r²SCAN run on K2AlF5 (space group P4/mmm) finished: E_form = -3.52 eV per atom
r²SCAN+rVV10 run on Ac1 I6 Li3 (space group C2) finished: E_form = -1.50 eV per atom
r²SCAN run on B1 Pt9 (space group R3m) finished: E_form = -0.05 eV per atom
r²SCAN+U run on NaCrCl3 (space group C2221) finished: E_form = -1.60 eV per atom
r²SCAN run on Pt4 Si1 Sr2 (space group I-4) finished: E_form = -0.79 eV per atom
r²SCAN+rVV10 run on K1 Mo2 O8 V1 (space group P-3m1) finished: E_form = -2.31 eV per atom
r²SCAN run on Ce1 Fe2 Rh13 (space group R-3m) finished: E_form = -0.15 eV per atom
PBE run on Eu1 Tl3 (space group Pm-3m) finished: E_form = -0.28 eV per atom